Crystal & Space group & Functional & Remark & Result \\
\hline
Y2GeTe4 & C2/m & r2SCAN+rVV10 shifted to the HSE06 gap & - & theoretical onset above band gap 0.28 eV; onset of direct absorption at 10 per μm 2.01 eV; direct absorption at 589 nm 16 per μm; efficiency of an ideal solar cell 0.5 μm thick by direct absorption 24.4 % \\
Y2Mg2Cu3 & C2/m & r²SCAN & - & mean Bader basin volume (Y) 20.8 Å³; mean Bader basin volume (Mg) 7.7 Å³; mean Bader basin volume (Cu) 28.3 Å³ \\
LaRhTeO6 & P-31c & r²SCAN & - & field gradient Vzz (Te) 5.19 ×10²¹ V/m²; field gradient's asymmetry (Te) 0.00; field gradient Vzz (O) -10.5 ×10²¹ V/m²; field gradient's asymmetry (O) 0.80; quadrupole coupling size (O) 6.48 MHz; highest NQR line (O) 1.77 MHz \\
CsCl-type CaHg & Pm-3m & r²SCAN & - & bulk modulus 42 GPa \\
Ba2PtAu3In4 & P-4m2 & r²SCAN & - & reflectance (450 nm) 55 %; reflectance (550 nm) 68 %; reflectance (633 nm) 69 %; reflectance (650 nm) 69 % \\
La2MnFeSi4 & Amm2 & r²SCAN & - & log moment slope with log volume 1.26; hydrostatic bulk modulus 88.4 GPa \\
Nb6SnBi & Pm-3 & r²SCAN & metallic, and in good metals electrons carry most of the heat & bulk over shear modulus 3.19; longitudinal sound speed 4.97 km/s; transverse sound speed 2.34 km/s; mean sound speed 2.63 km/s; Debye temperature 294 K; minimum lattice thermal conductivity 0.76 W/(m K) \\
BaSrGe2 & Pmc21 & r²SCAN & - & absorption of a small sphere in water (400 to 700 nm) 11 μm²/μm³; absorption of a small sphere in water (700 to 1350 nm) 4.3 μm²/μm³ \\
YNiF5 & C2/c & r2SCAN+U & - & formation energy -3.49 eV per atom \\
TiH2Se2 & C2/m & r2SCAN+rVV10 & - & states at the Fermi level 0.13 per eV per atom \\
CrPt2Cu & I4/mmm & r²SCAN & - & mean Bader basin volume (Cr) 9.6 Å³; mean Bader basin volume (Pt) 17.8 Å³; mean Bader basin volume (Cu) 10.6 Å³ \\
C9H8MnO6 & P21 & r2SCAN+rVV10 & - & magnetic moment 0.00 μB per atom \\
YCuAg & C2/m & r²SCAN & - & field gradient Vzz (Ag) -4.78 ×10²¹ V/m²; field gradient's asymmetry (Ag) 0.38 \\
Fe4O3F5 & Cmcm & r2SCAN+U & - & bulk over shear modulus 2.51; longitudinal sound speed 7.06 km/s; transverse sound speed 3.60 km/s; mean sound speed 4.04 km/s; Debye temperature 536 K; minimum lattice thermal conductivity 1.6 W/(m K) \\
Y12Fe6Ga & Im-3 & r²SCAN & metallic, and in good metals electrons carry most of the heat & bulk over shear modulus 1.99; longitudinal sound speed 4.16 km/s; transverse sound speed 2.28 km/s; mean sound speed 2.54 km/s; Debye temperature 260 K; minimum lattice thermal conductivity 0.57 W/(m K) \\
Rb3In3RhO8 & R-3m & r²SCAN & - & formation energy -1.58 eV per atom \\
AgBS2 & R3c & r²SCAN & - & electron density of states mass 4.4 m_e; effective density of conduction states at 300 K 2.3e+20 per cm³; distance to the next conduction band 0.00 eV; hole mass 2.7 m_e; hole density of states mass 4.1 m_e; effective density of valence states at 300 K 2.1e+20 per cm³ \\
Ce4ON3 & Cmmm & r²SCAN & - & field gradient Vzz (O) 0.26 ×10²¹ V/m²; field gradient's asymmetry (O) 0.95; quadrupole coupling size (O) 0.161 MHz; highest NQR line (O) 0.043 MHz \\
Y2FeNi3P4 & P-4m2 & r²SCAN & metallic, and in good metals electrons carry most of the heat & bulk over shear modulus 2.07; longitudinal sound speed 6.12 km/s; transverse sound speed 3.32 km/s; mean sound speed 3.70 km/s; Debye temperature 454 K; minimum lattice thermal conductivity 1.2 W/(m K) \\
Y2Ru5Zn5 & Pmmm & r²SCAN & - & volume 16.5 Å³ per atom \\
Cs2KMg2F7 & I4/mmm & HSE & - & theoretical band gap 8.63 eV \\
SrCeAgSe3 & Cmcm & r2SCAN+rVV10 & - & field gradient Vzz (Ag) 2.89 ×10²¹ V/m²; field gradient's asymmetry (Ag) 0.50; field gradient Vzz (Sr) -2.90 ×10²¹ V/m²; field gradient's asymmetry (Sr) 0.36; quadrupole coupling size (Sr) 21.4 MHz; highest NQR line (Sr) 3.53 MHz \\
Ca3Pd2Au & Cmmm & r²SCAN & - & states at Fermi level with spin-orbit coupling 0.29 per eV per atom \\
UTe2I2 & C2/m & r2SCAN+rVV10 & - & formation energy -0.88 eV per atom \\